Calculations on GaAlN2 [Pmmn] with HSEsol yield a computed minimum direct band gap of 3.741 eV.
Calculations on Sr8RuPt3 [Pm-3m] with HISS yield a bulk modulus B of 34 GPa.
With DFT-r2SCAN, we obtain for BiLi2RbBr3Cl3 [P1, #1] (+1% biaxial strain in the (100) plane, other dimensions held) an E_strained − E_unstrained of 0.596 meV per atom and an average in-plane normal stress (+ tensile, − compressive) of 0.287 GPa.
With DFT-r2SCAN, we obtain for Au4ZrMg3 [Im-3m, #229] (on the lattice of Mg3ZrIr4) an average nearest-neighbor distance ⟨d_NN⟩ of 2.719 angstrom and a ⟨d_NN⟩ (Au site, 8-fold coordination) of 2.719 angstrom.